With PBEsol on HSE06 geometries, we obtain for a Te-vacancy complex (Te_Si–Va_Si) in Si (charge 0, spin 1, about C3v symmetry, nucleus: Si with 4 Si at 2.36 to 2.37 Å, 3.97 Å from the atom with the most spin, mean of 6 alike) (remark: the ground state is unsure; the isotropic part lacks core polarization) a ²⁹Si a_iso of -8.83 MHz and an axial component b of the ²⁹Si hyperfine tensor (A∥ = a + 2b) of -1.92 MHz.

With DD-PBE0 on r2SCAN geometries, we obtain for a single Ir impurity atom in a borosilicate glass of composition four B to 15 Si (defect charge 0, ensemble average over cells) (remark: not checked against measurements; the glass is a bond-switching model) a migration barrier over 10 Å from the lowest-energy site of 1.97 eV.

Calculations on the splitting of surface-bound SiH3Cl into surface-bound SiH2Cl and H on the Co/Si-terminated (100) face of CoSi already carrying 13.7 adsorbed silicon atoms per square nanometer (slab cell with a surface area of 1.17 nm²) with r2SCAN+rVV10//rev-vdW-DF2 (remark: not checked against measurements; the slab's lower magnetic state isn't used) yield a ΔrE for separately adsorbed species of -1.03 eV.

Calculations on As incorporated on the Cd sublattice in Mg3CdTe4 (No. 215) (chemically ordered alloy) with DD-RSH-CAM yield a ZPL position for hole capture by a center of charge 0 of 1.89 eV, a reorganisation energy λ for hole capture by a centre of charge 0 of 0.95 eV, an average phonon energy for hole capture in charge state 0 of 17 meV, a lower-bound estimate of the Huang–Rhys parameter S for hole trapping in charge state 0 of 55.1, a crossing-point barrier for nonradiative multiphonon hole capture by the center in charge state 0 of 0.23 eV and a free-to-bound emission peak (radiative hole capture, initial q = 0) of 0.94 eV.

Calculations on gaseous ClO2F (name: fluorodioxochlorine) with binary-encounter-Bethe (BEB) theory on G0W0 levels//ωB97X-D3(BJ) (remark: not checked against measurements) yield a total electron ionization cross section at 15 eV of 0.179 Å², a total electron ionization cross section at 20 eV of 1.13 Å², a total electron ionization cross section at 30 eV of 3.19 Å², a total electron ionization cross section at 50 eV of 5.44 Å², a total electron ionization cross section at 70 eV of 6.35 Å² and a total electron ionization cross section at 100 eV of 6.70 Å².

Calculations on a Hf atom (in C8H19HfN2O2; bonded to 2 N and 2 O, and to 2 O of the surface) of the adsorbed product of the step O-Hf(NEtMe)3* + AcOH → O-Hf(NEtMe)2(OAc)* + HNEtMe (earlier: Hf(NEtMe)4 binds at O-H and loses NEtMe as HNEtMe) on silanol-terminated SiO2 (α-cristobalite, (101) face) with 4.9 single ≡Si–OH sites per nm² (at a coverage of 0.61/nm²) with r2SCAN ΔSCF on r2SCAN+rVV10 geometries (remark: its lab check passed, but had no case like this; its calibration, in a metal, may not carry over; the product may have lower forms; less sure for a transition metal in a compound) yield a binding energy Eb of the hafnium 4f7/2 level with respect to the vacuum level of the surface without adsorbates (calibrated to one measured line) of 21.13 eV.

With hybrid DFT (HSE06), we obtain for Li incorporated on the Al sublattice in corundum (Al2O3) (charge -1, spin 1/2, about C1 symmetry, nucleus: O with 4 Al at 1.87 to 2.01 Å, 2.49 Å from the atom with the most spin) a Np↑ − Np↓ in the atom's PAW sphere of 0.099 electrons.

With DD-PBE0 on HSE06 geometries, we obtain for the In–Nb complex (In_Hf–Nb_Hf) in monoclinic HfO2 (charge -1, spin 1/2, about C1 symmetry, nucleus: Hf with 7 O at 2.04 to 2.24 Å, 4.05 Å from the atom with the most spin) a Voronoi atomic spin population ρ of 0.003 electrons.